formula; space group; theory; remark; heat of formation [eV atom⁻¹]
MoRh₅; Cmmm; optB86b-vdW; doubtful: it includes the strain energy of another functional's geometry; -0.17
PtAg₂Sn₄; C2/m; PBEsol; -; -0.21
Sc₂Pt₈P; P4/mmm; r2SCAN; -; -1.00
dibarium nitride (Ba₂N); R3̄m; r2SCAN+D3(BJ); -; -0.63